1. cubic In2O3, Os substituting for In (OsIn), charge +1, spin 1, on the In site with 6 O at a mean 2.18 Å, about Ci symmetry, nucleus: In with 6 O at 2.13 to 2.24 Å, 3.36 Å from the atom with the most spin, mean of 2 alike: r2SCAN on HSE06 geometries quadrupole coupling eQVzz/h of ¹¹⁵In 132 MHz, net spin on the atom (in its Voronoi cell) 0.000 electrons